Simulation summary

r2SCAN predicts that a platinum-for-aluminum substitution in V2AlC in P63/mmc, #194 has a magnetic moment on the Pt atom of 0 Bohr magnetons, a defect relaxation volume of 2.3 Å^3, a shortest platinum-vanadium distance of 2.76 Å and a shortest platinum-aluminum distance of 2.79 Å.